[HSE06 on r²SCAN geometries] amorphous InGaZnO4, In atom (with a share of the trapped electrons; neighbours O at 2.16, 2.16, 2.21 and 2.29 Å; nearest metal Zn at 2.79 Å; 1.71 Å from the defect) at an O vacancy (charge 0; the missing O was bonded to 1 In and 3 Zn; nearest metals Zn at 1.6 Å, In at 1.7 Å, Zn at 1.8 Å, Zn at 2.8 Å and Zn at 3.3 Å) (remark: such values missed their lab check, which had only other elements; a learned potential made the glass; includes a lasting rearrangement of the glass): nuclear quadrupole interaction constant C_Q(¹¹⁵In) = -156 MHz, quadrupolar asymmetry = 0.62